- Be3ZnO4 [I-42m], (100) surface, 6.0 Å film: MACE-MPA-0 (machine-learned potential) E_surf 2.65 J m-2
- inverse Heusler Mn2CoGa [F-43m], (110) surface, 8.0 Å film: HISS (remark: doubtful: it includes the strain energy of another functional's geometry) E_surf 0.94 J m-2
- Ti2WAl(110) surface [Fm-3m, #225], film 4.5 angstroms in thickness: PBEsol E_surf 2.36 J m-2
- MgPtAgGa(110) surface [F-43m, #216], film 11.1 angstroms in thickness: BLYP (remark: doubtful: it includes the strain energy of another functional's geometry) E_surf 0.15 J m-2
- SrCa2Zn2(100) surface [Cmmm, #65], film 4.4 angstroms in thickness: PET-OMAD-S (machine-learned potential) E_surf 0.53 J m-2
- Sc4Pd2Al(0001) surface [R-3m, #166], film 7.3 angstroms in thickness: MS-B86bl E_surf 0.95 J m-2
- Nb3Ir4Zn(110) surface [P4/mmm, #123], film 6.1 angstroms in thickness: HSE12 (remark: doubtful: it includes the strain energy of another functional's geometry) E_surf 2.80 J m-2
- LaRhGeO(100) surface [P4/nmm, #129], film 8.2 angstroms in thickness: MACE-MPA-0 (machine-learned potential) E_surf 1.21 J m-2
- WN2 (tungsten dinitride) [P6_422, #181], (11-20) slab, film 6.8 angstroms in thickness: LDA (remark: doubtful: it includes the strain energy of another functional's geometry) E_surf 2.79 J m-2
- ordered Ga0.5Al0.5BP2(010) surface [Cm, #8], film 8.7 angstroms in thickness: BEEF-vdW (remark: doubtful: it includes the strain energy of another functional's geometry) E_surf 0.91 J m-2
- SrInAlGe2 [P3m1], (11-20) surface, 8.7 Å film: PET-MAD-S 1.6 (machine-learned potential) E_surf 0.77 J m-2
- RuRh5Al6(001) surface [Immm, #71], film 6.3 angstroms in thickness: r2SCAN+D3(BJ)-ATM E_surf 2.48 J m-2
- PuOsB4 [Cmmm], (010) surface, 4.7 Å film: CHGNet 0.3.0 (machine-learned potential) (remark: not the ground state) E_surf 1.47 J m-2
- Ca5Mg4Y [P4/mmm], (110) surface, 10.9 Å film: r²SCAN E_surf 0.59 J m-2
- L12 TiRh3(111) surface, film 8.8 angstroms in thickness: PBEsol E_surf 2.46 J m-2
- NiCu5(010) surface [Amm2, #38], film 3.8 angstroms in thickness: EAM (force field) E_surf 2.39 J m-2
- ZnGePAs [Cc], (010) surface, 3.9 Å film: PET-MAD-S 1.6 (machine-learned potential) E_surf 0.66 J m-2
- Ti5In2Sb(100) surface [I4/mmm, #139], film 10.4 angstroms in thickness: HSE06 (remark: doubtful: it includes the strain energy of another functional's geometry) E_surf 1.53 J m-2
- Ti3TaC2N2 [R-3m], (11-20) surface, 4.6 Å film: rev-vdW-DF2 (remark: doubtful: it includes the strain energy of another functional's geometry) E_surf 3.60 J m-2
- Nb3Al8 [C2/m], (100) surface, 9.2 Å film: vdW-DF2 (remark: doubtful: it includes the strain energy of another functional's geometry) E_surf 1.62 J m-2
- RuRh4Al5 [P4/mmm], (110) surface, 4.2 Å film: r²SCAN E_surf 2.34 J m-2
- Y3Ru2Zn [P4/mmm], (101) surface, 12.9 Å film: HSE06 (remark: doubtful: it includes the strain energy of another functional's geometry) E_surf 1.62 J m-2
- HfTaMn2(110) surface [P4/mmm, #123], film 8.7 angstroms in thickness: MACE-MPA-0 (machine-learned potential) E_surf 2.24 J m-2
- TaPt(110) surface [P4/nmm, #129], film 7.1 angstroms in thickness: EAM (force field) E_surf 1.97 J m-2